Computed values

At the r²SCAN + SOC level, FrK2Ga9 (I-4m2) shows a valence-band spin splitting of 22 meV, a conduction-band spin splitting of 1 meV and a linear spin-splitting coefficient of the conduction band of 0.13 eV Å.